{"formula": "orthorhombic CoIr2Mg2Ni", "sg": "Ama2, No. 40", "xc": "r²SCAN", "Young's modulus [GPa]": 178}
{"formula": "Gd2YMg2Si3O11N", "sg": "I-4", "xc": "r²SCAN", "Young's modulus [GPa]": 238}
{"formula": "triclinic Al5BiMg3Te9", "sg": "P1, No. 1", "xc": "r2SCAN+rVV10", "Young's modulus [GPa]": 42}
{"formula": "trigonal Al2C3Cd4Nb4Ti2", "sg": "P-3m1, No. 164", "xc": "r2SCAN+rVV10", "Young's modulus [GPa]": 201}
{"formula": "CuSb", "sg": "P63/mmc", "xc": "r²SCAN", "Young's modulus [GPa]": 71}
{"formula": "triclinic FeO48PSi22", "sg": "P1, No. 1", "xc": "r²SCAN", "Young's modulus [GPa]": 91}
{"formula": "triclinic Ba7HgO28Sr6", "sg": "P-1, No. 2", "xc": "r²SCAN", "Young's modulus [GPa]": 90}
{"formula": "LiAg3O4", "sg": "P2/m", "xc": "r²SCAN", "Young's modulus [GPa]": 38}
{"formula": "HfTi2N3", "sg": "C2/m", "xc": "r²SCAN", "Young's modulus [GPa]": 440}
{"formula": "triclinic Nb12O44Sn7", "sg": "P-1, No. 2", "xc": "r²SCAN", "Young's modulus [GPa]": 183}
{"formula": "CuHgZnAlTe4", "sg": "I-4", "xc": "r2SCAN+rVV10", "Young's modulus [GPa]": 59}
{"formula": "hexagonal N4Nb3Ta", "sg": "P-6m2, No. 187", "xc": "r²SCAN", "Young's modulus [GPa]": 573}
{"formula": "monoclinic FeO16Sn3Ti4", "sg": "C2/m, No. 12", "xc": "r2SCAN+U", "Young's modulus [GPa]": 262}
{"formula": "hexagonal In4Nb3O6", "sg": "P-6m2, No. 187", "xc": "r2SCAN+rVV10", "Young's modulus [GPa]": 155}
{"formula": "monoclinic OsPt7Ru8Sc15V", "sg": "Cm, No. 8", "xc": "r²SCAN", "Young's modulus [GPa]": 187}
{"formula": "monoclinic In17Li3N18", "sg": "Pm, No. 6", "xc": "r²SCAN", "Young's modulus [GPa]": 147}
{"formula": "monoclinic BCd2O5Tl", "sg": "P2/m, No. 10", "xc": "r²SCAN", "Young's modulus [GPa]": 100}
{"formula": "triclinic Ni2Pt3", "sg": "P-1, No. 2", "xc": "r²SCAN", "Young's modulus [GPa]": 224}
{"formula": "monoclinic Hf2O6Zr", "sg": "P2_1/c, No. 14", "xc": "r²SCAN", "Young's modulus [GPa]": 256}
{"formula": "tetragonal AgCuMgSiTe4", "sg": "I-4, No. 82", "xc": "r2SCAN+rVV10", "Young's modulus [GPa]": 47}
{"formula": "triclinic Mo2O26W4Y5", "sg": "P-1, No. 2", "xc": "r2SCAN+U", "Young's modulus [GPa]": 87}
{"formula": "tetragonal Ag5CuHg2Pd8", "sg": "P4/mmm, No. 123", "xc": "r²SCAN", "Young's modulus [GPa]": 104}
{"formula": "triclinic AsBr2La8LuS8SbSc7Se12", "sg": "P1, No. 1", "xc": "r²SCAN", "Young's modulus [GPa]": 87}
{"formula": "monoclinic CsN18Sc2Si6W6", "sg": "C2/m, No. 12", "xc": "r²SCAN", "Young's modulus [GPa]": 113}